First-principles data

At the GGA-PBEsol level, ordered Ga0.75Al0.25P (space group P3m1) shows a Debye temperature from elastic wave velocities of 446.1 K.